Computed values

Task: estimate the HSE06 ΔSCF on r2SCAN+rVV10 geometries result for an N atom (in C11H24N3Zr; bonded to H, 2 C and Zr; donating an H bond to O) of reacted ZrCp(NMe2)3 (turned into C11H24N3Zr (with H from the slab, on O)) on silanol-terminated SiO2 (α-cristobalite, (101) face) with 4.9 single ≡Si–OH sites per nm² (coverage 0.61 per nm²) (remark: its lab check passed, but had no case like this; other products may be lower).
Answer: core-level N 1s binding energy (from the vacuum level of the adsorbate-free surface, calibrated to one measured line) 405.43 eV